At the hybrid DFT (HSE06) level, the Si_{In}-Mo_{In} associate in bixbyite In₂O₃ (charge +2, spin 1, on the In site with 6 O at a mean 2.19 Å and the In site with 6 O at a mean 2.19 Å, about C1 symmetry, nucleus: In with 6 O at 2.11 to 2.35 Å, 3.42 Å from the atom with the most spin) shows a ¹¹⁵In nuclear quadrupole coupling constant of 219 MHz, a η of 0.48, a Voronoi spin population of the atom of 0.007 electrons, an atomic s spin population ρs (PAW sphere) of 0.005 electrons and a p-orbital spin population in the atom's PAW sphere of 0.002 electrons.